Simulation summary

formula	space group	case	theory	remark	result
PtSbAs	P2$_1$3	-	PBEsol	-	calculated energy separation between the highest filled and lowest empty states 0.000 eV
ZrTi2H4	Fd-3m	Hf substituting for Ti, 1 in 16	PBEsol	-	calculated energy separation between the highest filled and lowest empty states 0.000 eV
epsilon-FeSi	P213	Ir substituting for Si, 6.25% Ir	r²SCAN	doubtful: the moment doesn't fit the electron count, so bands are partly filled on this k-mesh	calculated energy separation between the highest filled and lowest empty states 0.000 eV
ordered NbAs$_{0.5}$P$_{0.5}$	C2	Bi-on-P substitution (site 2 of 2), 1 out of 9	r²SCAN50	-	calculated energy separation between the highest filled and lowest empty states 0.062 eV
Sb2Se	P-3m1	Ge substituting for Sb (site 3 of 3), 1 in 24	OFR2	-	calculated energy separation between the highest filled and lowest empty states 0.000 eV
ordered Sn$_{0.5}$Ge$_{0.5}$Se$_{0.5}$Te$_{0.5}$	Cm	-	optB88-vdW	-	calculated energy separation between the highest filled and lowest empty states 0.181 eV
ordered Sn$_{0.125}$Ge$_{0.75}$Si$_{0.125}$	Cm	-	HSE06	-	calculated energy separation between the highest filled and lowest empty states 0.092 eV
La$_2$BaTe$_4$	Cmcm	Bi-on-Te substitution (next to 2 Ba and 2 La), 1 out of 16	optB86b-vdW	-	calculated energy separation between the highest filled and lowest empty states 0.134 eV
AuAg5Te8	I-4	neutral Au-on-Ag antisite (next to 4 Te), 28-atom cell	HSE06	-	calculated energy separation between the highest filled and lowest empty states 0.000 eV
SnSi4	C2/c	Bi substituting for Si (site 2 of 4), 1 in 24	r²SCAN	-	calculated energy separation between the highest filled and lowest empty states 0.000 eV
InRu$_2$Ta	P4/mmm	-	HSE06	-	calculated energy separation between the highest filled and lowest empty states 0.000 eV
Ga$_2$InAs$_3$	Pmm2	neutral Ga antisite on the In site, 24 atoms per supercell	LDA	-	calculated energy separation between the highest filled and lowest empty states 0.029 eV
ScSeS	P$\bar{1}$	neutral S vacancy, 36 atoms per supercell	HSE06	-	calculated energy separation between the highest filled and lowest empty states 0.000 eV
Hg$_2$CuBSe$_4$	I$\bar{4}$	Al-on-B substitution, 1 out of 5	N12	-	calculated energy separation between the highest filled and lowest empty states 0.000 eV
Ga$_2$InP$_3$	P$\bar{4}$m2	neutral Ga vacancy (site 1 of 2), 24 atoms per supercell	HSE06	-	calculated energy separation between the highest filled and lowest empty states 0.000 eV
LiScSi2O6	C2/c	P substituting for O (4-fold site), 1 in 24	r²SCAN0	-	calculated energy separation between the highest filled and lowest empty states 3.173 eV; total spin moment m$_s$ of the cell 1 μ_B; largest on-site spin moment 0.393 μ_B
HfSTe	P2$_1$/m	-	vdW-DF3-opt1	-	calculated energy separation between the highest filled and lowest empty states 0.000 eV
Fe$_2$Cs$_4$O$_5$	C2/c	neutral Cs vacancy (6-fold site), 44 atoms per supercell	PBEsol	not the ground state	calculated energy separation between the highest filled and lowest empty states 0.000 eV
KCsSb$_3$	Fmmm	neutral Sb vacancy (8-fold site), 30 atoms per supercell	GAM	-	calculated energy separation between the highest filled and lowest empty states 0.000 eV
stannite HgCu$_2$GeS$_4$	-	Ag-on-Ge substitution, 1 out of 5	optB86b-vdW	-	calculated energy separation between the highest filled and lowest empty states 0.000 eV
Bi$_2$Sb$_4$Se$_3$Te$_6$	P3m1	Ti-on-Bi substitution (next to 6 Te), 1 out of 6	HSE06+D3(BJ)	-	calculated energy separation between the highest filled and lowest empty states 0.152 eV; total spin moment m$_s$ of the cell 1 μ_B; largest on-site spin moment 0.956 μ_B; calculated widest gap in the density of states around E$_F$ 0.290 eV
ordered Cd$_{0.25}$Hg$_{0.75}$Se$_{0.5}$Te$_{0.5}$	R3m	-	PBEsol	-	calculated energy separation between the highest filled and lowest empty states 0.000 eV
Sn8Ge2S9Se	P1	neutral Sn vacancy (site 3 of 8), 40-atom cell	PBEsol	-	calculated energy separation between the highest filled and lowest empty states 0.000 eV
cadmium selenide	Fm$\bar{3}$m	Hf-on-Cd substitution, 6.25% Hf-doped	r²SCAN+D3(BJ)	-	calculated energy separation between the highest filled and lowest empty states 0.000 eV
ordered WSSe$_{0.5}$Te$_{0.5}$	P3m1	neutral S vacancy (site 3 of 4), 36 atoms per supercell	rVV10	-	calculated energy separation between the highest filled and lowest empty states 0.000 eV
ordered Sn$_{0.1875}$Ge$_{0.6875}$Si$_{0.125}$	P3m1	-	HSE06	-	calculated energy separation between the highest filled and lowest empty states 0.040 eV
InGa5Sb6	P1	-	MS-B86bl	-	calculated energy separation between the highest filled and lowest empty states 0.000 eV
B1 yttrium nitride	-	-	PBEsol	-	calculated energy separation between the highest filled and lowest empty states 0.074 eV
OsRuTe$_4$	P2/m	neutral Os self-interstitial, 24 atoms per supercell	HSE06	-	calculated energy separation between the highest filled and lowest empty states 0.083 eV
monoclinic WO3	P21/c	Sc substituting for W (site 1 of 2), 1 in 8	DD-RSH-CAM	-	calculated energy separation between the highest filled and lowest empty states 1.896 eV; largest on-site spin moment 0.820 μ_B
AlBaBO$_3$F$_2$	P6$_3$/m	neutral Al vacancy, 48 atoms per supercell	DD-r²SCANH	-	calculated energy separation between the highest filled and lowest empty states 5.159 eV; total spin moment m$_s$ of the cell 3 μ_B; largest on-site spin moment 0.635 μ_B
stannite HgCu$_2$SiTe$_4$	I$\bar{4}$2m	Pd-on-Si substitution, 1 out of 4	vdW-DF3-opt2	-	calculated energy separation between the highest filled and lowest empty states 0.000 eV